DFT results

We ran HSE06 at r²SCAN's lattice on Cl on Te's site next to Na on Cd's site in zinc-blende CdTe (F-43m) (charge 0, C3v symmetry, local vibrational mode: the highest of 2, shared by the defect's Cl and Na) (remark: the cell may be too small) and found that its harmonic wavenumber (64-site cell, one k-point) is 196 cm-1.

We ran r²SCAN on an O atom (bonded to 1 In and 2 Ga; 3.51 Å from the defect) at an O vacancy with one H 2.6 Å away (charge -1; as H on metal; the missing O was bonded to 1 In, 1 Ga and 2 Zn; the metals nearest to the vacant site are Ga at 1.6 Å, In at 1.7 Å, Zn at 2.2 Å, Zn at 2.3 Å and Zn at 3.6 Å) in amorphous In-Ga-Zn oxide (In:Ga:Zn = 2:1:1) (remark: not checked against measurements; a learned potential made the glass; metals trap two of the electrons, and in HSE06 such forms are almost never as stable as charge +1; without the cell's charged background, about 0.2 eV higher per unit of positive charge; with the core hole its sign may differ) and found that its initial-state O 1s binding-energy shift (relative to its element's mean in the defect-free film) is -0.18 eV and its initial-state O 1s binding-energy shift (relative to the same atom without the defect) is -0.27 eV.

When the oxygen vacancy (V_O) close to the interface of indium-terminated InP(001) with HfO2 (3.3 Å into the amorphous HfO2 from interface 1, the upper cation-terminated (001) face of InP against HfO2, at a site bonded to 4 Hf) is calculated with HSE (remark: one site in one model; shallow levels aren't counted; a lower structure may be missing), the stable charge across the gap of InP is 2 e.

When Rh_{i} diffusion in orthorhombic Mo2C (#60) (a < c < b) is calculated with optB86b-vdW on r²SCAN geometries (remark: not checked against measurements), the migration barrier (along [001]) is 1.05 eV, the migration barrier (in all three dimensions) is 1.63 eV and the solution energy at the highest saddle (against bulk Rh) is 5.86 eV.

We ran ωB97M-V//ωB97X-D3(BJ) on the gas-phase ion-pair formation e⁻ + Sc(SMe)3 → Sc(SMe)2⁺ + SMe⁻ + e⁻ (remark: not checked against measurements) and found that its thermochemical threshold energy at 0 K is 7.98 eV.

We ran HSE on a C₃≡Si• defect near the nitrided SiO2/4H-SiC interface on the (0001) and (000-1) faces (0.7 Å into the 4H-SiC from interface 1, the Si face, (0001), of 4H-SiC against nitrided SiO2, total charge 0, reaction: Si-H + HF → Si-F + H2) (remark: one path at one site in one model; not checked against measurements) and found that its forward barrier is 1.76 eV.

We ran HSE on the H-Sn pair (H_{i}–Sn_{Ga}) in GaN (total spin moment of 0 μB in the +2 charge state and 1 μB in the +1 charge state, with a metastable structure in the +2 charge state) (remark: one charge is never the lowest (negative U); the pair isn't bound at some charges) and found that its transition level above valence band (+2/+1) is 2.31 eV and its transition level below conduction band (+2/+1) is 0.90 eV.

We ran r²SCAN-D4//ωB97X-D3(BJ) on the gas-phase dissociative ionization e⁻ + La(vinyl)3 → La(vinyl)2 + C2H3⁺ + 2 e⁻ (remark: not checked against measurements) and found that its thermochemical threshold energy at 0 K is 11.83 eV.

We ran PBEsol on HSE06 geometries on the W-La pair (W_{Hf}–La_{Zr}) in ordered Hf0.5Zr0.5O2 (#7) (polar orthorhombic phase, Hf and Zr in alternate (001) planes, charge -3, spin 1, about C1 symmetry, nucleus: Zr with 7 O at 2.06 to 2.22 Å, 3.46 Å from the atom with the most spin) and found that its net spin on the atom (in its Voronoi cell) is 0.014 electrons.

We ran r²SCAN on La,Cl-codoped polar orthorhombic Hf0.5Zr0.5O2 (Pca2₁) with La on 6.25% of cation sites and Cl on 3.12% of anion sites (σ = 0, Hf15Zr15La2O62Cl2 SQS (one configuration), monodomain, direction 1 = longest axis, direction 3 = +P defined from the fluorite structure) (remark: not checked against measurements) and found that its piezoelectric constant d33 is -2.0 pm/V, its piezoelectric constant d31 is -4.0 pm/V, its piezoelectric constant d32 is -3.3 pm/V, its piezoelectric constant d15 is -3.6 pm/V, its piezoelectric constant d24 is 8.4 pm/V and its piezoelectric constant d33,f of a clamped film (along c) is -4.17 pm/V.

We ran ωB97M-V/SMD//B3LYP-D4 with no outer waters on [In(C5H7O2)2(H2O)2]⁺ in aqueous solution (octahedral, singlet, ligand bound by 4 carbonyl O; ligand, in any protonation state: acetylacetonate) and found that its lowest Wiberg bond order from In to the ligand's carbonyl O is 0.38, its highest Wiberg bond order from In to the ligand's carbonyl O is 0.40, its lowest Wiberg bond order from In to water is 0.27 and its highest Wiberg bond order from In to water is 0.28.

We ran r²SCAN+rVV10 on the reaction O-H* + O-Ta(NtBu)(NEt2)2* → (O)2Ta(NtBu)(NEt2)* + HNEt2 (later ligand exchange; following O-H* + Ta(NtBu)(NEt2)3 → O-Ta(NtBu)(NEt2)2* + HNEt2; the grafted Ta is bonded to one O of the surface) on amorphous Ta2O5 with 4.7 OH per nm² (1.27 nm² cell) (remark: not checked against measurements; may be largely strain; one patch of a glass that a learned potential made; other bonds change too; the starting surface has a lower form) and found that its reaction energy (to the separated products) is 0.33 eV, its reaction energy (to the adsorbed products, before desorption) is -0.30 eV and its desorption energy of the gaseous product is 0.64 eV.

We ran harmonic transition-state theory on optB88-vdW//rev-vdW-DF2 on dissociation of adsorbed SiHCl3 into SiHCl2* and Cl* on Si-terminated WSi2(112) (tetragonal phase) bearing 4.8 CH3 per nm² (slab area 1.24 × 10⁻¹⁴ cm² per cell) (remark: the same calculation in rev-vdW-DF2 missed its lab check on clean surfaces' barriers; the barrier may be too high, as the path starts above the reactants' lowest state; the layer rearranges into a higher form than its reference, and a lower one may exist) and found that its log10 of the forward rate constant in s⁻¹ (200 °C) is -5.1, its log10 of the forward rate constant in s⁻¹ (300 °C) is -2.2, its log10 of the forward rate constant in s⁻¹ (400 °C) is -0.1 and its log10 of the reaction probability per collision from the gas (300 °C, if the layer doesn't block it) is -15.2.

When an isolated slab with 6 metal-atom layers built from bulk P21/c ZrO2 in the (001) orientation (surface loading of 3 H2O for every 27 Å² of each face) is calculated with r²SCAN on r²SCAN+rVV10 geometries (remark: not checked against measurements; sensitive to the arrangement of H), the magnitude of the difference between its faces' vacuum levels is 0.00 eV.

When an O atom (bonded to 3 Ga; 2.74 Å from the defect) at an O vacancy (charge +2; the missing O was bonded to 4 Ga; nearest metals Ga at 2.1 Å, Ga at 2.2 Å, Ga at 2.3 Å, Ga at 2.5 Å and Ga at 3.4 Å) in amorphous-phase Ga2O3 is calculated with HSE06 on r²SCAN geometries (remark: such values missed their lab check; a learned potential made the glass), the quadrupole coupling C_Q of ¹⁷O is 5.78 MHz.

When the Si-Cu pair (Si_{Zn}–Cu_{Zn}) in ZnO (charge +1, C1 symmetry, local vibrational mode: the highest of 6, mainly a stretch of O-Si) is calculated with r²SCAN (remark: its lab check passed, but had no case like this), the harmonic wavenumber is 904 cm-1, the harmonic wavenumber (³⁰Si in place of ²⁸Si at the defect's Si) is 892 cm-1 and the harmonic wavenumber (¹⁸O in place of ¹⁶O at an O 1.63 Å from the defect's Si) is 877 cm-1.

We ran r²SCAN on an ordered alloy with Mn on 1 of 16 Ru sites in Ru (P63/mmc) (neutral Ru15Mn cell of symmetry P-6m2, in tension along [0001], other stresses relaxed) and found that its distance between the Ru-Ru neighbours that the load stretches most (at 10% tensile strain) is 2.916 Å, its distance between the Ru-Ru neighbours that the load stretches most (at 11.2% tensile strain) is 2.979 Å, its distance between the Ru-Ru neighbours that the load stretches most (at 12.5% tensile strain) is 3.047 Å, its distance between the Ru-Ru neighbours that the load stretches most (at 15% tensile strain) is 3.142 Å and its distance between the Ru-Ru neighbours that the load stretches most (at 17.5% tensile strain) is 3.221 Å.

When the Si-Si pair (Si_{As}–Si_{As}) in GaAs (charge -1, spin 1/2, about C2v symmetry, nucleus: Ga with 1 Si at 2.41 Å and 3 As at 2.46 to 2.49 Å, 2.41 Å from the atom with the most spin, mean of 2 alike) is calculated with HSE (remark: probably depends on the cell's size; the isotropic part lacks core polarization), the principal ⁶⁹Ga hyperfine value (smallest in size) is 36.5 MHz, the principal ⁶⁹Ga hyperfine value (middle in size) is 38.7 MHz and the principal ⁶⁹Ga hyperfine value (largest in size) is 85.0 MHz.

We ran rev-vdW-DF2 on a bilayer of BiTeCl (Te-Bi-Cl from the bottom) in AbC BcA stacking (site order: bottom to top, uppercase = anion) (remark: not checked against measurements) and found that its electrostatic potential step (vacuum above minus below) is -1905.6 mV, its interlayer shear mode of rigid layers is 12.3 cm-1 and its interlayer breathing mode of rigid layers is 22.9 cm-1.

We ran GGA-PBEsol on the band of the antisymmetric N-C stretch of CH3 bonded to N (mixed with the rock of CH3 bonded to N; one mode per cell) at the reacting site before the step O-Hf(C5H5)(NMe2)(OH)* + H2O → O-Hf(C5H5)(OH)2* + HNMe2 (earlier: HfCp(NMe2)3 binds at O-H and loses NMe2 as HNMe2, then H2O replaces the grafted group's NMe2 with OH, releasing HNMe2) on α-cristobalite SiO2(101) with 4.9 single silanols per nm² (1.6 nm² cell) (remark: such values missed their lab check in r2SCAN+rVV10) and found that its harmonic wavenumber is 1148 cm-1.

When the H-Hf pair (H_{i}–Hf_{Al}) in theta-Al2O3 (#12) (charge 0, Cs symmetry, local vibrational mode: the 3rd highest of 3) is calculated with r²SCAN, the harmonic wavenumber is 1353 cm-1, the harmonic wavenumber (100-site cell, one k-point) is 1359 cm-1 and the harmonic wavenumber (D in place of the defect's H) is 978 cm-1.

We ran HSE on interstitial Cu in zinc-blende InP (F-43m) (charge +1) (remark: rough, as it relaxed to another structure than r2SCAN's; that move may be an artifact of one k-point) and found that its distance from Cu to P (the nearest P) is 2.52 Å, its stretching force constant between Cu and P (the nearest P) is 0.8 eV/Å², its distance from Cu to P (the 2nd to 4th nearest P) is 2.54 Å, its stretching force constant between Cu and P (the 2nd to 4th nearest P) is 0.7 eV/Å², its distance from Cu to In (the 3 nearest In) is 3.03 Å and its stretching force constant between Cu and In (the 3 nearest In) is 0.9 eV/Å².

We ran rev-vdW-DF2 on dmap adsorbed on Al-terminated NiAl(100) (dmap: 1-dimethylamino-2-propoxide) (remark: this method missed its lab check) and found that its formation energy (against CH4(g), H2O(g), NH3(g) and H2(g)) is 1.82 eV.

We ran r²SCAN+rVV10 on the reaction Si-N + CH3OH → Si-OCH3 + H-N of one molecule with one Si-N bond in vitreous Si2N2O (at one 1.72 Å bond picked for a low transition state, with the attacked Si bonded to 1 O and 3 N, and the leaving N to 3 Si at angles of 87° and 122° to the bond, before the molecule comes) (remark: a learned potential made the glass) and found that its Bader charge of the attacked Si is 3.13 e and its Bader charge of the leaving N is -2.29 e.